According to HSEsol, Ga3AlPd4Y2 (No. 38) has a calculated bandgap of 0.0 eV.